Computed values

- TiTaSi₄ [C2/m]: PBE density of states within about 0.4 eV of the Fermi level 0.419 states/eV per atom
- Al₄Te₂SeS, isolated sheet: PBEsol+D3 computed band gap 1.60 eV
- In₂Al₃Ga₅N₁₀ [Pm]: MACE-MPA-0+D3(BJ) (machine-learned potential) formation energy -0.43 eV/atom
- Si₄GeC₃ [P4̄3m], neutral silicon antisite on the carbon site (Si_C), 32-atom cell, chemical potentials of the pure elements: PBE formation energy 0.58 eV
- Li₂TaNbO₆ [R3], neutral oxygen interstitial (Oᵢ), 40-atom cell, chemical potentials of the pure elements: MACE-MPA-0 (machine-learned potential) formation energy 1.73 eV
- HfPtSi₂ [Pmn2₁], germanium substituting for silicon (Ge_Si) (next to 3 Hf, 4 Pt and 3 Si), substituted fraction x = 1/16: PBEsol density of states within about 0.4 eV of the Fermi level 0.348 states/eV per atom
- Pt₃PdSb₈ [R3̄]: MACE-MPA-0 (machine-learned potential) bulk modulus 89 GPa
- L12 Fe₃Ni: SCAN density of states within about 0.4 eV of the Fermi level 0.928 states/eV per atom, spin polarisation near the Fermi level -71.76 %, largest spin moment on one atom 2.846 μB
- AlBAs₂ [R3m], (112̄0)-oriented surface, 9.1-Å-thick slab: LDA ionization potential 5.09 eV
- TiVSi₄ [Amm2], (010)-oriented surface, 5.2-Å-thick slab: revPBE density of states within about 0.2 eV of the Fermi level 0.750 states/eV per atom
- Au₂PbP₂ [Cmcm], tin substituting for phosphorus (Sn_P), substituted fraction x = 1/12: PBE substitution energy 0.78 eV
- Pb4Hf2ZrNbO12 [I4/mmm]: PBE volume 14.2 Å³/atom